Simulation summary

formula & space group & method & E_f [eV per atom] \\
\hline
tetragonal MgNi2O4 & I41/a & r2SCAN & -1.6 \\